Calculated properties

When monoclinic LaN2OTa(010) (space group P21/m) (7.8 Å thin film) is calculated with HSE06, the computed band gap is 3.4 eV. Measurements on bulk LaN2OTa (perovskite) find an optical gap of 2.0 eV (powder, 298 K, diffuse reflectance onset). We ran HSE06 on the (110) facet of monoclinic RhIr2Te6 (rhodium iridium telluride) (space group C2/m) (7.9 Å thin film) and found that its computed band gap is 0.0 eV. When the (010) surface of CsRbPdSe2 (space group Imm2) (7.6 Å film) is calculated with TM, the computed band gap is 1.2 eV. We ran LDA on monoclinic HfIn2O7Si (space group Cm) and found that its computed band gap is 2.7 eV. We ran MS-PBEl on the (100) surface of SnTe3 (space group P4/nmm) (8.8 Å film) and found that its computed band gap is 0.0 eV. We ran PBEsol on the (100) surface of K2CaBr4 (space group C2/m) (6.1 Å film) and found that its computed band gap is 4.3 eV. When the (110) facet of cubic ThRhSb (thorium rhodium antimonide) (space group F-43m) (4.7 Å thin film) is calculated with HSE06, the computed band gap is 1.0 eV. When the (100) facet of tetragonal MgCd2Hg2S5 (magnesium cadmium mercury sulfide) (space group I-4m2) (8.3 Å thin film) is calculated with HISS+SOC, the computed band gap is 2.7 eV.